Computed values

Zn6 cluster adsorbed on monolayer MoTe2, not reacted with the substrate; r²SCAN+rVV10 (remark: this method missed its lab check; a larger cell may hold a lower, longer shape); energy of the heaped or upright form relative to the flat-lying form 0.00 eV